Computed values

intermetallic RaAcPtAu3 (P3m1, trigonal) was studied in DFT (r2SCAN), where its net magnetic moment equals 0.00 μB per atom.
BrClGe (Pmm2, orthorhombic) was studied in optB86b-vdW, where its net magnetic moment equals 0.00 μB per atom.
As2F2SiSr2 (P-4m2, tetragonal) was studied in r2SCAN+rVV10, where its net magnetic moment equals 0.00 μB per atom.
BiCl2F (Pnma, orthorhombic) was studied in r2SCAN+rVV10, where its net magnetic moment equals 0.00 μB per atom.
CsSb3O4I2 (P1) was studied in DFT (r2SCAN), where its net magnetic moment equals 0.00 μB per atom.
Cs2Tl2V2O7 (P3m1) was studied in DFT (r2SCAN), where its net magnetic moment equals 0.00 μB per atom.
Within r2SCAN+rVV10, cadmium monochloride (Cmc2_1, orthorhombic) is found to have a net magnetic moment of 0.00 μB per atom.
1T-titanium disulfide was studied in vdW-DF3-opt2, where its net magnetic moment equals 0.00 μB per atom.
In2LaLiMgNi (Cmcm, orthorhombic) was studied in DFT-PBE, where its net magnetic moment equals 0.00 μB per atom.
Within DFT (r2SCAN), intermetallic ScMgIn (P-62m, hexagonal) is found to have a net magnetic moment of 0.00 μB per atom.
Within r2SCAN+D4, BC6N (P222_1, orthorhombic) is found to have a net magnetic moment of 0.00 μB per atom.
Within DFT (r2SCAN), NaInTeSe (I212121) is found to have a net magnetic moment of 0.00 μB per atom.
TlPb5S6 (C2/m) was studied in DFT (r2SCAN), where its net magnetic moment equals 0.00 μB per atom.
BaPd2Sb2 (barium palladium antimonide) (I4/mmm, tetragonal) was studied in r2SCAN+rVV10, where its net magnetic moment equals 0.00 μB per atom.
Within r2SCAN+D4, ClNSi (Pca2_1, orthorhombic) is found to have a net magnetic moment of 0.00 μB per atom.
intermetallic LuMgIn2 (P4/mmm, tetragonal) was studied in DFT (r2SCAN), where its net magnetic moment equals 0.00 μB per atom.